Computed values

| Crystal | Symmetry | Case | Theory | Remark | Result |
|---|---|---|---|---|---|
| Rb2HOCl(100) surface | P21/m, #11 | 12.5 Å thick | SevenNet-0+D3(BJ) (machine-learned potential) | - | surface energy 0.27 J/m² |
| YNi2CuGa4(10-10) surface | R-3m, #166 | 4.7 Å thick | N12 | doubtful: the cells may differ in a second way, such as a distortion that only some of them made, so their differences needn't come from the stated change | work function 3.45 eV |
| FeIr2Co4 | Amm2 | - | DFT (r2SCAN) | - | mean distance from Fe to its 12 nearest neighbours 2.615 Å |
| Sc3Fe8Ga | R3m, #160 | - | DFT (r2SCAN) | doubtful: it includes the strain energy of another functional's geometry | energy of formation -0.10 eV per atom |
| Ga2TeSe | P2/m | - | rev-vdW-DF2 | - | volume 28.0 Å³ per atom |
| Bi3S4 | R-3m, #166 | iodine incorporated on the sulfur sublattice (IS) (3-fold site), 1 out of 16 | PET-MAD-S 1.6 (machine-learned potential) | doubtful: it includes the strain energy of another functional's geometry | substitution energy 0.72 eV |
| Al7As4Sb3 | Imm2 | neutral Al-on-Sb antisite (site 2 of 2), 28-atom cell | DFT (r2SCAN) | - | calculated gap between filled and empty levels 0.000 eV |
| Y2FeC2 | C2/m, #12 | - | HSE12 | - | density of states within about 0.4 eV of the Fermi level 0.248 states/eV per atom; spin polarisation near the Fermi level -30.20 %; largest spin moment on one atom 2.470 μB |